Computed values

SiSb$_2$Te$_4$ (space group R-3m, #166), 2D slab, 1 layer
functional: hybrid DFT (HSE06)
VBM depth below vacuum: 4.94 eV

ordered PbS$_{0.6}$Se$_{0.4}$ (space group C2/m, #12), (110) surface plane, 8.0 Å film
functional: HSEsol+SOC
VBM depth below vacuum: 5.02 eV

Sc$_2$S$_3$ (space group Fddd, #70), (010) surface plane, 5.1 Å film
functional: HISS
VBM depth below vacuum: 6.69 eV

BaMgF4, (010) film, about 7 Å thick, with Cl for the outermost F
functional: HISS
VBM depth below vacuum: 7.51 eV

ordered Ga$_{0.8}$Al$_{0.2}$Sb (space group I-4, #82), (100) surface plane, 14.5 Å film
functional: hybrid DFT (HSE06)
VBM depth below vacuum: 5.06 eV

SrCuInSe3 (space group P21/m), (001) surface, 17.0 Å film
functional: hybrid DFT (HSE06)
VBM depth below vacuum: 5.50 eV

BaCa3Ge2 (space group Pmc21), (110) surface, 8.6 Å film
functional: DFT (LDA)
VBM depth below vacuum: 2.63 eV

TaTlSe$_3$ (space group Pnma, #62), (001) surface plane, 14.7 Å film
functional: r²SCAN+D3(BJ)-ATM
VBM depth below vacuum: 5.31 eV

NaRb$_2$P (space group P6$_3$/mmc, #194), (10-10) surface plane, 13.7 Å film
functional: hybrid DFT (HSE06)
VBM depth below vacuum: 2.36 eV

Lu$_2$CCl$_2$ (space group R-3m, #166), 2D slab, 2 layers
functional: DFT (r2SCAN)
VBM depth below vacuum: 5.86 eV

MgSnSi2O6 (space group R3), sheet, 3 layers
functional: rev-vdW-DF2
remark: doubtful
VBM depth below vacuum: 3.77 eV

ordered In$_{0.75}$Ga$_{0.25}$Se (space group Cm, #8), 2D slab, 1 layer
functional: rVV10
remark: doubtful
VBM depth below vacuum: 5.99 eV

MoWSTe$_3$ (space group P2$_1$/m, #11), 2D slab, 2 layers
functional: TPSS
VBM depth below vacuum: 4.38 eV

Pb$_5$SSe$_2$Te$_2$ (space group Immm, #71), (001) surface plane, 11.0 Å film
functional: DFT-PBEsol
VBM depth below vacuum: 4.20 eV

BiAgBaTe$_3$ (space group P2$_1$/m, #11), (010) surface plane, 4.5 Å film
functional: HISS
VBM depth below vacuum: 5.35 eV

Li$_2$CsSb (space group Pmmn, #59), (100) surface plane, 19.1 Å film
functional: DFT-PBEsol
VBM depth below vacuum: 3.46 eV

hexagonal In$_2$ZnS$_4$ (space group P6$_3$mc, #186), 2D slab, 2 layers
functional: hybrid DFT (HSE06)
remark: doubtful: the k-points may have missed a band edge, or a crossing of bands
VBM depth below vacuum: 7.26 eV

AlIn$_4$P$_2$Sb$_3$ (space group Cm, #8), (010) surface plane, 8.7 Å film
functional: hybrid DFT (HSE06)
VBM depth below vacuum: 5.24 eV

PdAg$_2$F$_4$ (space group P2$_1$/c, #14), (010) surface plane, 13.1 Å film
functional: OFR2
VBM depth below vacuum: 5.77 eV

PdSeO$_3$, 2D slab
functional: DFT-PBEsol
VBM depth below vacuum: 4.80 eV

RuSeTe (space group P2$_1$/c, #14), (010) surface plane, 12.3 Å film
functional: optB86b-vdW
VBM depth below vacuum: 4.92 eV

Os$_2$SrO$_6$ (space group P-31m, #162), (10-11) surface plane, 3.4 Å film
functional: DFT-PBEsol
VBM depth below vacuum: 4.34 eV

RbCsO (space group R3m, #160), (11-20) surface plane, 10.3 Å film
functional: DFT (r2SCAN)
VBM depth below vacuum: 2.14 eV

TiZrTe$_3$ (space group P2$_1$/m, #11), (010) surface plane, 3.8 Å film
functional: DFT (r2SCAN)
VBM depth below vacuum: 4.73 eV